DFT results

[PET-OMat-S (machine-learned potential)] triclinic SrAg₂SnS₃Se (P1): formation energy = -0.72 eV/atom
[PET-OMat-S (machine-learned potential)] Pt3C (P6322): formation energy = 0.36 eV/atom
[vdW-DF-cx] VRuMn2 (P4/mmm) (remark: not the ground state; doubtful: it includes the strain energy of another functional's geometry): formation energy = 0.01 eV/atom
[WC] tetragonal Ba₂LuTaO₆ (P4/mmm) (remark: doubtful: it includes the strain energy of another functional's geometry): formation energy = -3.28 eV/atom